[r2SCAN+rVV10] Ca₄Cl₁₆Cs₅Rb₃ (P4mm, #99): ρ_calc = 2.88 g/cm³, formation energy ΔE_cp relative to the most competing phases = 19 meV/atom, E_coh per atom = 3.85 eV/atom
[HSE06 hybrid DFT] In₃N₅SnZn (Cm, #8): computed bandgap energy = 0.3 eV
[Slack's formula on r2SCAN+rVV10's elastic constants] F₈KNi₂ (P1̄, #2): κ_lat at 300 K from Slack's equation = 1.4 W/m·K
[r2SCAN meta-GGA] Cr₂MoRh₆W (P2₁/m, #11): shear modulus = 122 GPa, modulus of elasticity in tension = 313 GPa
[r2SCAN meta-GGA] RbZr4Br5 (P21/m): ρ_calc = 4.64 g/cm³, formation energy ΔE_cp relative to the most competing phases = 33 meV/atom, E_coh per atom = 4.32 eV/atom, D(E_F) = 0.08 per eV per atom
[r2SCAN meta-GGA] AgTaO3 (P-62m): heat of formation = -2.2 eV/atom
[HSE06 hybrid DFT] KMnTe₂ (I4̄m2, #119): volume = 35 A^3/atom
[HSE06+D3] SrCd2I6 (R-3m): heat of formation = -1.1 eV/atom